Within r2SCAN meta-GGA, the Mg-Y-Au compound Mg3Y2Au2 (Cmmm) is found to have a computed E_g of 0.00 eV.
Within HSE06 hybrid DFT, the Ta-Ir-Cu-Ni compound TaIrCu2Ni2 (Imm2) is found to have a computed E_g of 0.00 eV.
zirconium tantalum tungsten carbide (ZrTaW2C4) (P2_1/m) was studied in HSE06 hybrid DFT, where its computed E_g equals 0.00 eV.
A (001)-oriented surface of sodium cadmium arsenide (NaCdAs) (Pnma) (16.0 Å thick film) was studied in HSE06 hybrid DFT, where its computed E_g equals 0.40 eV.
The (10-10) surface of BaIr (P63/mmc) (11.3 Å film) was studied in HSE06 hybrid DFT, where its computed E_g equals 0.00 eV.
Within HSE06 hybrid DFT, the Ti-Mo compound TiMo11 (Cmmm) is found to have a computed E_g of 0.00 eV.
Within DFT-LDA, a (110) slab of Zr-Pd-In compound ZrPd2In (thickness ~7 Å, Ga replacing the outermost In atoms) is found to have a computed E_g of 0.00 eV.
Within DFT (PBEsol), a (10-11) film of CoNi2Al2 (about 9 Å thick (on the ordered crystal's own axes), with In for the outermost Al) is found to have a computed E_g of 0.00 eV.
Within HLE17, a (010) slab of Al2Si2O7 (around 12 Å in thickness, indices relative to the ordered structure's axes) is found to have a computed E_g of 5.77 eV.
Within HISS, a (11-20)-oriented surface of potassium lithium rhodium fluoride (KLiRhF6) (P312) (7.8 Å thick film) is found to have a computed E_g of 1.69 eV.
Within HSE06 hybrid DFT, NaBC (P6_3/mmc) is found to have a computed E_g of 1.70 eV.
The (110) surface of PdAl4Si (I41/amd) (6.3 Å film) was studied in DFT (PBEsol), where its computed E_g equals 0.00 eV.
Within r2SCAN meta-GGA, a (110)-oriented HgGeSe surface (Pmn2_1) (13.3 Å thick film) is found to have a computed E_g of 0.28 eV.
Within HSE06 hybrid DFT, a (10-10)-oriented surface of manganese aluminum oxide (Mn2AlO6) (P-31m) (12.2 Å thick film) (remark: doubtful) is found to have a computed E_g of 0.42 eV.
a (100)-oriented GaAg2BO4 surface (I-4) (9.7 Å thick film) was studied in r2SCAN meta-GGA, where its computed E_g equals 1.14 eV.
Within LAK, a (001)-oriented surface of sodium titanium oxide (Na2TiO3) (C2/c) (5.0 Å thick film) is found to have a computed E_g of 3.92 eV.